Si vacancy with added 3 H near the interface of HfO2/SiO2 on Si0.75Ge0.25(001) strained to Si, 3.1 Å into the Si0.75Ge0.25 from interface 1, the upper (001) face of Si0.75Ge0.25 against SiO2
functional: HSE
remark: one site in one model; the defect moves or rebonds away from this site; not checked against measurements
binding energy (positive if bound) relative to 3 free H atoms (Fermi level at mid-gap of Si0.75Ge0.25): 9.07 eV
binding energy (positive if bound) relative to 3 free H atoms (Fermi level at the CBM of Si0.75Ge0.25): 8.41 eV

V_Si + 3 H near the Si3N4/Si(001) interface, 1.2 Å into the Si from interface 1
functional: r²SCAN
remark: one site in one model; the defect moves or rebonds away from this site; includes a wider rearrangement of the stack; a nearby site is lower; a lower state of another sort isn't counted; its depth differs with its charge; not checked against measurements
binding energy (positive if bound) relative to 3 free H atoms (charge +1 before and after): 9.92 eV